aqueous ligand substitution [MoOCl2(H2O)3] + H⁺ + Cl⁻ → [MoCl3(OH)(H2O)2] + H2O by LC-ωPBE-D3(BJ)/SMD//B3LYP-D4 with no outer waters and a literature proton hydration energy (remark: not checked against measurements, and ωB97M-V/SMD's mean absolute error on binding constants is 8.1 log units) → log10 of the equilibrium constant at 25 °C 8.2
[TiO(H2O)5]^2+ + C2H2O4 <=> [TiO(C2H2O4)(H2O)4]^2+ + H2O (aqueous), ligand, in any protonation state: oxalate by PBE0-D3(BJ)/SMD//B3LYP-D4 with 12 explicit outer waters (remark: not checked against measurements, and ωB97M-V/SMD's mean absolute error on binding constants is 1.8 log units; a structure keeps a stray imaginary mode) → log10 of the equilibrium constant at 25 °C 1.9
reaction [B(OH)3] + H2O2 ⇌ [B(HO2)(OH)2] + H2O in aqueous solution, ligand, in any protonation state: peroxide by LC-ωPBE-D3(BJ)/SMD//B3LYP-D4 with no outer waters (remark: not checked against measurements, and ωB97M-V/SMD's mean absolute error on binding constants is 8.1 log units) → log10 of the equilibrium constant at 25 °C -2.7
the aqueous equilibrium [TeF(OH)3(H2O)] + HF ⇌ [TeF2(OH)2] + 2 H2O by r2SCAN-D4/SMD//B3LYP-D4 with no outer waters (remark: not checked against measurements, and ωB97M-V/SMD's mean absolute error on binding constants is 8.1 log units) → log10 of the equilibrium constant at 25 °C 8.1
aqueous equilibrium [SbF3(OH)]⁻ + HF ⇌ [SbF4(H2O)]⁻ by r2SCAN-D4/SMD//B3LYP-D4 with 12 explicit outer waters (remark: not checked against measurements, and ωB97M-V/SMD's mean absolute error on binding constants is 1.8 log units) → log10 of the equilibrium constant at 25 °C 5.7
Sn(OH)4(H2O)2 + C2H2O4 = Sn(C2O4)(OH)2(H2O)2 + 2 H2O (aqueous), ligand, in any protonation state: oxalate by r2SCAN-D4/SMD//B3LYP-D4 with 12 explicit outer waters (remark: not checked against measurements, and ωB97M-V/SMD's mean absolute error on binding constants is 1.8 log units) → log10 of the equilibrium constant at 25 °C 6.0
aqueous equilibrium [MoO3(OH)]⁻ + C3H6O3 ⇌ [MoO2(C3H4O3)(OH)(H2O)]⁻, ligand, in any protonation state: L-lactate by DLPNO-CCSD(T)/CBS//B3LYP-D4 plus ωB97M-V/SMD solvation with no outer waters (remark: not checked against measurements, and ωB97M-V/SMD's mean absolute error on binding constants is 8.1 log units) → log10 of the equilibrium constant at 25 °C 1.2
the aqueous equilibrium [SiO2(OH)2]²⁻ + C2H2O4 ⇌ [Si(C2O4)(OH)4]²⁻, ligand, in any protonation state: oxalate by ωB97M-V/C-PCM//B3LYP-D4 with no outer waters (remark: not checked against measurements, and ωB97M-V/SMD's mean absolute error on binding constants is 8.1 log units) → log10 of the equilibrium constant at 25 °C 27.7